Computed values

Task: estimate the SevenNet-l3i5 (machine-learned potential) result for the point defect H_{i}^0 in Ge (pure-element reservoirs, 32-atom supercell).
Answer: ΔE_f 0.8 eV

Q: What does PET-OMat-S (machine-learned potential) give for the point defect Nb_{i}^0 in stibiocolumbite (SbNbO4) (pure-element reservoirs, 48-atom supercell)?
A: The ΔE_f is 1.0 eV.

Task: estimate the PW91 result for the point defect v_{As}^0 (site 2 of 5) in Ga3Al3As5Sb [P3m1, trigonal] (pure-element reservoirs, 48-atom supercell) (remark: doubtful: it includes the strain energy of another functional's geometry).
Answer: ΔE_f 3.6 eV

Task: estimate the DFT-LDA result for a neutral F interstitial in β-Ge3N4 [P63/m] (28-atom cell, N-rich) (remark: doubtful: it includes the strain energy of another functional's geometry).
Answer: ΔE_f -1.1 eV

Task: estimate the DFT (PBE) result for the point defect In_{P}^0 (site 2 of 2) in In3P2As [P3m1, trigonal] (pure-element reservoirs, 24-atom supercell) (remark: doubtful: it includes the strain energy of another functional's geometry).
Answer: ΔE_f 2.7 eV

Task: estimate the DFT-LDA result for the point defect v_{Se}^0 (site 1 of 3) in W2SSe3 [P3m1, trigonal] (pure-element reservoirs, 24-atom supercell) (remark: doubtful: it includes the strain energy of another functional's geometry).
Answer: ΔE_f 3.3 eV

Task: estimate the PET-MAD-S 1.6+D3(BJ) (machine-learned potential) result for the point defect Se_{i}^0 in NaCuSe [Cmme, orthorhombic] (+0.8% biaxial (110) strain, 24-atom supercell, elemental reference states).
Answer: ΔE_f 1.3 eV

Q: What does PET-OMat-S (machine-learned potential) give for a neutral Te-on-S antisite in Hg2ZnSTe2 [Imm2] (30-atom cell, from the pure elements)?
A: The ΔE_f is 0.1 eV.

Q: What does PET-OMAD-S (machine-learned potential) give for the point defect v_{Zn}^0 in Cu7Zn [P2/m, monoclinic] (32-atom simulation cell, Zn-rich chemical potentials)?
A: The ΔE_f is 1.2 eV.

Q: What does DFT-LDA give for the point defect Ga_{i}^0 in GaAlN2 [P3m1, trigonal] (pure-element reservoirs, 36-atom supercell) (remark: doubtful: it includes the strain energy of another functional's geometry)?
A: The ΔE_f is 8.0 eV.

Task: estimate the PET-OMat-S+D3(BJ) (machine-learned potential) result for the point defect S_{Se}^0 in Ga2SeS [P-6m2, hexagonal] (pure-element reservoirs, 72-atom supercell).
Answer: ΔE_f -0.4 eV

Q: What does DFT-LDA give for the point defect v_{Ge}^0 in L21 Ni2ZnGe (pure-element reservoirs, 32-atom supercell) (remark: doubtful: it includes the strain energy of another functional's geometry)?
A: The ΔE_f is 2.3 eV.

Task: estimate the PET-OMAD-S (machine-learned potential) result for the point defect v_{Si}^0 (site 3 of 10) in GeCSi10 [P1, triclinic] (pure-element reservoirs, 36-atom supercell).
Answer: ΔE_f 2.4 eV

Q: What does r2SCAN+rVV10 give for a neutral S-on-Pt antisite in PtS2 [P-3m1] (27-atom cell, S-rich) (remark: doubtful: it relaxed to a cell whose proportions differ from the given one's by over 8%)?
A: The ΔE_f is 1.1 eV.

Q: What does DFT (PBEsol) give for the point defect v_{Ba}^0 in BaPtSi3 [I4mm, tetragonal] (pure-element reservoirs, 25-atom supercell)?
A: The ΔE_f is 3.7 eV.

Q: What does DFT (PBEsol) give for the point defect v_{Sr}^0 in Sr2Sc2CAs2 [P-6m2, hexagonal] (pure-element reservoirs, 28-atom supercell)?
A: The ΔE_f is 2.3 eV.